Computed values

At the MACE-MPA-0 (machine-learned potential) level, CaHfAs2 (R-3m) (-1% biaxial strain in the (0001) plane) shows an energy difference ΔE with respect to the unstrained lattice of 1.947 meV per atom and a mean in-plane stress (negative in compression) of -1.380 GPa.
At the PET-OMat-S (machine-learned potential) level, PtPd2Ni5Si8 (Pm) (-3% biaxial strain in the (100) plane) shows an energy difference ΔE with respect to the unstrained lattice of 14.84 meV per atom and a mean in-plane stress (negative in compression) of -6.242 GPa.
At the GFN1-xTB (tight binding) level, SnSi4Ge5 (I-4m2) (-1% uniaxial strain along [001]) shows an energy difference ΔE with respect to the unstrained lattice of 0.488 meV per atom and a uniaxial tensile stress (negative in compression) of -0.649 GPa.
According to MACE-MPA-0 (machine-learned potential), HfTi2N3 (P-3m1) (+0.8% biaxial strain in the (11-20) plane) has an energy difference ΔE with respect to the unstrained lattice of 1.984 meV per atom and a mean in-plane stress (negative in compression) of 3.804 GPa.
At the CHGNet 0.3.0 (machine-learned potential) level, NiAs-type chromium(II) selenide (+5.4% shear strain between [1-100] and [0001]) (remark: not the ground state) shows an energy difference ΔE with respect to the unstrained lattice of 4.341 meV per atom and a shear stress of 1.113 GPa.
According to MACE-MPA-0 (machine-learned potential), ScIn2AlO6 (R3) (+2% uniaxial strain along [0001], other dimensions held) has an energy difference ΔE with respect to the unstrained lattice of 3.488 meV per atom and a uniaxial tensile stress (negative in compression) of 4.806 GPa.
According to SevenNet-l3i5+D3(BJ) (machine-learned potential), MgNiTi2O6 (R3) (+2% biaxial strain in the (0001) plane) has an energy difference ΔE with respect to the unstrained lattice of 9.102 meV per atom and a mean in-plane stress (negative in compression) of 7.063 GPa.
According to LDA, GeSi3 (P-4m2) (+3% biaxial strain in the (100) plane) has an energy difference ΔE with respect to the unstrained lattice of 22.48 meV per atom and a mean in-plane stress (negative in compression) of 5.757 GPa.